Simulation summary

DFT-LDA predicts that a neutral Ir vacancy in Mg2NbIr (F-43m) (64-atom cell, from the pure elements) (remark: doubtful: it includes the strain energy of another functional's geometry) has a defect formation energy of 5.4 eV.

r2SCAN-L gives a neutral Pt vacancy defect (site 2 of 3) in Au1 Mg2 Pt5 (Pbam) (32-atom cell, μ_i = μ_i(pure element)) (remark: doubtful: it includes the strain energy of another functional's geometry) a defect formation energy of 1.2 eV.